Simulation summary

According to HSE06+D3(BJ), a neutral S-site vacancy (site 2 of 7) in Ta₂W₂S₇Te (space group P1) (vs. pure elements, 24 atoms/cell) (remark: doubtful: it includes the strain energy of another functional's geometry) has a ΔEf of 4.16 eV.

According to r²SCAN-L, Ga₂BAs₂Sb (space group Imm2) has an electron effective mass of 0.18 m0.

According to PBEsol+D3(BJ), the BaBePH (112̄0) surface (space group P3m1) (slab thickness = 17.9 Å) (remark: doubtful: it includes the strain energy of another functional's geometry) has a surface energy per unit area of 1.07 J m-2.

At the LDA level, the (100) surface of UBi2 (space group P4/nmm) (8.8 Å film) (remark: not the ground state; doubtful: the cells may differ in a second way, such as a distortion that only some of them made, so their differences needn't come from the stated change) shows an E_vac − EF of 4.62 eV.

According to r²SCAN, the (11-20) surface of Cr2GaC (space group R-3m) (8.5 Å film) has a total magnetic moment per atom of 0.84 μB/atom.

At the r²SCAN+D4+SOC level, the Sr₂Au₂Al (100) surface (space group Fdd2) (slab thickness = 10.8 Å) (remark: doubtful: it includes the strain energy of another functional's geometry) shows a surface energy per unit area of 0.78 J m-2.

According to SG4, the B-Ta₂O₅ (001) surface (space group C2/c) (slab thickness = 5.4 Å) (remark: doubtful: it includes the strain energy of another functional's geometry) has a surface energy per unit area of 1.59 J m-2.

At the PBEsol level, a neutral Fe-on-Ta antisite defect in TaFeB₄ (space group P6/mmm) (vs. pure elements, 24 atoms/cell) shows a ΔEf of 2.91 eV.